First-principles data

With LDA on r²SCAN+rVV10 geometries, we obtain for a shorted capacitor of wurtzite Al0.67Sc0.33N (0001) between Al(111) electrodes (8 cation planes thick, ordered alloy with zigzag chains of the rarer cation, fcc Al strained to fit the film, abrupt single-domain model, with 1/3 N removed for each outermost cation at its top interface, polarized toward the top interface) (remark: not checked against measurements; an electrode reconstructed; a band edge may be pinned at the Fermi level) an out-of-plane electric field E_film (negative if opposed to the polarization P) of -1.9 MV/cm.

With DFT-r2SCAN, we obtain for a Na_Sn center in rutile stannic oxide a r_min(Na–O), charge state q = 0 of 2.06 angstrom, a displacement of Na from the lattice site in charge state 0 of 0.26 angstrom, a r_min(Na–O), charge state q = -1 of 2.14 angstrom, a displacement of Na from the lattice site in charge state -1 of 0.00 angstrom, a r_min(Na–O), charge state q = -2 of 2.15 angstrom and a displacement of Na from the lattice site in charge state -2 of 0.04 angstrom.

With DFT-r2SCAN, we obtain for a C_i center in 2H-aluminum nitride (charge 0, Cs symmetry, local vibrational mode: the only one, mainly a stretch of N-C) (remark: the ground state's spin is unsure) a normalized kinetic energy distribution (KED) weight in the mode for a neighboring N atom 1.31 Å away from the defect's C of 0.51, a kinetic energy distribution (KED) fraction for the C atom in the defect of 0.49 and an inclination to the c axis of the motion of the carbon atom in the defect of 38 °.

With RPBE-D3//r²SCAN+rVV10, we obtain for SiCl2 adsorbed on amorphous HfO2 with 6.7 OH per nm² (coverage 0.84 per nm², intact) (remark: not checked against measurements; one small patch, and a learned potential made the glass; a bond of the surface opens) an adsorption energy (negative if bound) of -1.66 eV.

With DFT-r2SCAN, we obtain for layer-ordered wurtzite AlN with In on 16.7% of cation sites, all in every second (0001) cation layer (mechanically free, Al40In8N48 cell, lowest of the unconstrained pathways found for reversing the polarization of 48 formula units) (remark: not checked against measurements) a transition-state energy for polarization switching, relative to the initial polar state of 91.8 meV per formula unit.

Calculations on RhSi [Pnma] (stoichiometric crystal) with r²SCAN + transition-state theory with r²SCAN vibrations (remark: this method missed its lab check on diffusion in compounds; a lower path may exist) yield a local Arrhenius slope at 300 °C, as an activation energy, of the net-transport (not tracer) diffusivity of Rh in the a direction of 4.83 eV, a log₁₀ of the a-axis Rh diffusivity for net mass transport (not the tracer diffusivity) in cm²/s at 100 °C of -64.9, a log₁₀ of the a-axis Rh diffusivity for net mass transport (not the tracer diffusivity) in cm²/s at 300 °C of -42.2, a log₁₀ of the a-axis Rh diffusivity for net mass transport (not the tracer diffusivity) in cm²/s at 400 °C of -35.9, an Arrhenius prefactor of the a-axis net-transport (non-tracer) diffusivity of Rh of 2 cm²/s and an activation volume for net-transport (non-tracer) diffusion of Rh along the a axis of 0.98 atomic volumes.

Calculations on a 6-atom Au cluster on the bare TiN(100) surface (lowest-energy isomer identified, without surface reaction) with DFT-PBEsol (remark: the same calculation in r2SCAN+rVV10 missed its lab check; a larger cell may hold a lower, longer shape) yield an energy gain per atom on clustering of isolated adatoms (positive if clustering is favourable) of 0.36 eV, a dissociation energy for loss of one atom as an isolated adatom of 0.45 eV, a formation energy per atom relative to the bulk metal of 0.79 eV, a mean adsorption energy per atom relative to free atoms (positive = exothermic) of 2.94 eV, an E_frag (4 + 2 atoms, fragments adsorbed) of 0.74 eV and an E_frag (3 + 3 atoms, fragments adsorbed) of 1.02 eV.

Calculations on a neutral Si atom on Al's site in clean AlN(11-20) surface (lateral cell size 1.07 nm²) with r²SCAN+rVV10 (remark: the reference has a trapped carrier, so it depends on that one's depth) yield a mean length of the Si atom's bonds to the host (in the top atomic layer) of 1.77 Å, a mean length of the Si atom's bonds to the host (in the second atomic layer) of 1.77 Å, a mean length of the Si atom's bonds to the host (in the third atomic layer) of 1.78 Å and a mean length of the Si atom's bonds to the host (in the fifth atomic layer) of 1.78 Å.

With r²SCAN+rVV10, we obtain for wurtzite ZnO doped with 25% Be on the cation sites (σ = 0, Zn36Be12O48 SQS (one configuration), homogeneous P reversal, wurtzite → h-BN-like → inverted wurtzite) a transition-state cell volume normalised by the number of cation sites of 20.64 Å3, an axial ratio c/a at the transition state of 1.441 and a calculated band gap Eg (at the transition state) of 2.1 eV.

With DFT-r2SCAN, we obtain for a Ti_Si center in molybdenum disilicide [I4/mmm] a relaxation volume V_rel calculated with a supercell of 225 lattice sites of 5.5 Å3, a separation between the defect atom and its nearest Si neighbour of 2.61 angstrom and a Bader net charge of the titanium atom forming the defect of 1.33 e.

Calculations on the dissociation of an isolated TaI3 molecule into TaI2 and I⁻ upon capture of a free electron with PBE0-D3(BJ)//ωB97X-D3(BJ) (remark: not checked against measurements; a ground state's spin is unsure) yield a reaction threshold energy from thermochemistry at 0 K of 0.42 eV.

With RPBE ΔSCF on r²SCAN+rVV10 geometries, we obtain for a Si atom (bonded to 2 H and 2 Cl) of gaseous dichlorosilane (SiH2Cl2) (gas phase, single molecule) a Si 2p3/2 XPS binding energy on the vacuum scale with single-line experimental calibration of 108.69 eV and a Si 2p3/2 core-level shift with respect to Si bound to 4 H atoms in gaseous SiH4 of 1.59 eV.

With PBE0-D3(BJ)//ωB97X-D3(BJ), we obtain for gaseous dmp (name: 3-dimethylaminopropyl radical) (remark: this method's mean absolute error is over its lab check's limit) an EA (adiabatic) of -0.12 eV.

Calculations on an In atom (neighbours O at 2.05, 2.08, 2.14 and 2.28 Å; nearest metal Ga at 2.87 Å; 5.02 Å from the defect) at an O vacancy holding one H (charge 0; as H on metal; the missing O was bonded to 2 Ga and 1 Zn; nearest metals Ga at 1.9 Å, Zn at 1.9 Å, Ga at 2.5 Å, Ga at 3.2 Å and In at 3.4 Å) in amorphous oxide with a metal composition of In:Ga:Zn = 1:3:2 with DFT-r2SCAN (remark: not checked against measurements; a learned potential made the glass; this method's Ga and In couplings were 30 to 70% too small in two measured radicals; the isotropic part lacks core polarization; this form is never the stable one in HSE06) yield an isotropic ¹¹⁵In HFCC of 2014 MHz, a principal ¹¹⁵In hyperfine coupling constant of least magnitude of 1960 MHz, a second-strongest principal hyperfine coupling to the indium-115 nucleus of 1969 MHz and a principal value of A(¹¹⁵In) with the largest magnitude of 2114 MHz.

Calculations on a Zn atom (bonded to 4 O; 3.29 Å from the defect) at an O vacancy (charge 0; the missing O was bonded to 2 In and 2 Zn; nearest metals Zn at 1.7 Å, In at 2.2 Å, In at 2.6 Å, Zn at 3.0 Å and Ga at 3.1 Å) in amorphous oxide with a metal composition of In:Ga:Zn = 1:1:2 with DFT-r2SCAN (remark: such values missed their lab check; a learned potential made the glass) yield a ⁶⁷Zn C_Q of -24.0 MHz and a η (EFG) of 0.89.

With PBEsol on HSE06 geometries, we obtain for the Cl_O-V_O associate in m-zirconium oxide (charge -2, spin 1/2, on the O site with 4 Zr at a mean 2.21 Å and the O site with 3 Zr at a mean 2.09 Å, about C1 symmetry, nucleus: Zr with 6 O at 2.10 to 2.30 Å, with the most spin) (remark: hardly checked against measurements for such a metal; much of the isotropic part may be the PAW potential's error; the isotropic part is numerically unsure by about 3 MHz; the orbital term is left out, and may be large; the isotropic part lacks core polarization) an a_iso(⁹¹Zr) of 19.1 MHz.

With LC-ωPBE-D3(BJ)/SMD//B3LYP-D4 with no outer waters, we obtain for the aqueous conversion of [Al(C6H5O2)(H2O)4]²⁺ (octahedral, singlet, ligand bound by 1 phenolic O and 1 phenolic OH, protonated at coordinated phenolic O) to [Al(C6H5O2)(H2O)5]²⁺ (octahedral, singlet, ligand bound by 1 phenolic O, protonated at phenolic O) (balanced by liquid water; ligand, in any protonation state: catecholate) (remark: not checked against measurements) a Gibbs energy change under standard-state conditions at 25 °C of 13.1 kJ mol⁻¹.

Calculations on the reaction As (adatom) + P (top layer) → As (top layer) + P (adatom) (an adatom's exchange into the top layer) on clean GaP(110) surface (lateral cell area of 1.25 nm²) with transition-state theory on HSE06-D3(BJ)//r²SCAN+rVV10 (remark: not checked against measurements; a lower path may exist) yield a log10 of the rate coefficient for crossing the barrier, in s⁻¹, at 400 °C of 3.8, a log10 of the rate coefficient for crossing the barrier, in s⁻¹, at 550 °C of 5.4 and a log10 of the rate coefficient for crossing the barrier, in s⁻¹, at 700 °C of 6.5.

With DFT (LDA), we obtain for Pca2₁ ZrO2 with La on 6.25% and Nb on 6.25% of the cation sites (cell relaxed to zero stress, single Zr28La2Nb2O64 SQS, all units switched together via the tetragonal structure) (remark: not checked against measurements) an energy of the switched state referenced to the as-built state, dopants staying on the same sites of -5.7 meV per formula unit and a spontaneous polarisation along c, taken as half the switched charge of 54.0 μC cm⁻².

Calculations on the gas-phase reaction Ta(CH2SiMe3)Cl4 → TaCl4 + CH2SiMe3 with r²SCAN-D4//PBE0-D3(BJ) yield an enthalpy of bond dissociation at 298 K of 236.2 kJ mol⁻¹.

Calculations on cyclo[C(C(CH2)(CH3))CHCHC(CH3)CHCH] adsorbed on Ru(0001) with rev-vdW-DF2 (remark: this method missed its lab check) yield an adsorption energy E_ads (negative = bound) of -3.99 eV and a formation energy with CH4(g) and H2(g) as reference states of 5.97 eV.

Calculations on (Al, P) co-doped anatase TiO2 (1 Al_Ti + 1 P_Ti in 16 f.u.) (most stable of the configurations tested, unstressed P1 structure, axes as in ideal anatase with a ≤ b, single-domain constant-strain values at 0 K) with DFT (LDA) (remark: the same calculation in r2SCAN+rVV10 missed its lab check; the cell is polar, so this may be a frozen ferroelectric's response; one mode may be slightly unstable) yield a b-axis relative permittivity between −1 and +1 MV/cm of 39.1, a ΔPb at 1 MV/cm (stiffer polarity) of 3.37 μC cm⁻², an energy storage density at 1 MV/cm along b, in the stiffer direction of 1.68 J/cm³, an electric-field-induced polarisation under 1 MV/cm in the more polarisable sense of the b axis of 3.39 μC cm⁻² and a b-axis energy storage density (ESD) at 1 MV/cm in the softer sense of 1.69 J/cm³.

Calculations on fluorine trapped by the niobium vacancy in niobium trialuminide [I4/mmm] with r²SCAN+rVV10 on rescaled r²SCAN geometries (remark: not checked against measurements) yield a log10 of the vacancy concentration per host atom required to trap 50% of the F at 100 °C of -33.6, a log10 of the vacancy concentration per host atom required to trap 50% of the F at 400 °C of -19.1 and a log10 of the vacancy concentration per host atom required to trap 50% of the F at 800 °C of -12.4.

With PBE0-D3(BJ)//ωB97X-D3(BJ), we obtain for e + Ta(NH2)3 → NH2 + Ta(NH2)2+ + 2e (dissociative ionization, gas phase) (remark: not checked against measurements; a ground state's spin is unsure) a reaction threshold energy from thermochemistry at 0 K of 10.45 eV.